Computed values

Cs₂ScCoBr₆ [P3̄m1], (101̄0) slab, 6.6 Å film by r²SCAN -> E_vac − E_CBM 2.31 eV
Y4CuSeS2 [P2/m] by DFT-LDA -> N(E) within ~0.4 eV of EF 0.535 states/eV per atom
Co₅Ni₄ [I4/mmm], V_Co⁰ defect (next to 6 Co and 6 Ni), 27-atom cell, Co-rich by PET-OMat-S (machine-learned potential) -> ΔEf 1.71 eV
Hf₃CrAl₂C₂ [P3m1], Nᵢ⁰ defect, 32-atom cell by mBEEF -> N(E) within ~0.4 eV of EF 0.346 states/eV per atom, DOS spin polarization near EF 2.09 %, total spin moment per cell 7.546 Bohr magnetons, largest local magnetic moment (spin contribution) 2.357 Bohr magnetons
W₂RuNi₂Si₄ [P3m1], (112̄0) slab, 3.9 Å film by r²SCAN (remark: doubtful: the average over energy may be far from the value at the Fermi level itself, and can even change the other way) -> N(E) within ~0.2 eV of EF 0.655 states/eV per atom
Hf₃S₂SeTe₃ [Cm], sheet, 2 layers by r2SCAN+D3(BJ) -> calculated E_gap 0.00 eV
Sc₃RhCu₂ [P3̄m1], (101̄0) slab, 7.8 Å film by HSE -> calculated E_gap 0.00 eV
Hf4FeZn3 [P4/mmm], neutral Hf vacancy (14-fold site), 32-atom cell by GGA-PBEsol -> mean radial displacement of the defect's first coordination shell (positive outward) -0.085 Å, maximum displacement of a host atom from its unrelaxed position 0.601 Å
Y₄C₅ [Pbam], P_C defect (site 1 of 3), 1 in 20 by r2SCAN+rVV10 (remark: doubtful: the cells may differ in a second way, such as a distortion that only some of them made, so their differences needn't come from the stated change) -> N(E) within ~0.4 eV of EF 0.316 states/eV per atom
HgIn₄P₄S [R3m], Cd_In defect (site 2 of 4), 1 in 16 by GGA-PBEsol -> substitution energy E_sub 1.01 eV
PdAg₂GaF₆ [P1̄], (110) slab, 9.7 Å film by DFT-LDA (remark: doubtful: the cells may differ in a second way, such as a distortion that only some of them made, so their differences needn't come from the stated change) -> work function Φ 6.54 eV
AgGa₆ [P4/mmm], Sn_Ga defect (12-fold site), 1 in 24 by vdW-DF3-opt2 -> N(E) within ~0.4 eV of EF 0.377 states/eV per atom
AlSnS₂ [R3̄m], (112̄0) slab, 5.2 Å film by HSE -> work function Φ 5.22 eV
MgPt₂ [I4₁/amd], Zn_Mg defect, 1 in 8 by DFT-LDA -> N(E) within ~0.4 eV of EF 0.489 states/eV per atom
Al₂B₂N₃As [Cm], (010) slab, 4.0 Å film by GGA-PBEsol (remark: doubtful: a label or description may not fit the structure that was computed) -> surface energy per unit area 1.12 J/m^2
AlB2-type YB2 [P6/mmm] by HSE -> N(E) within ~0.4 eV of EF 0.234 states/eV per atom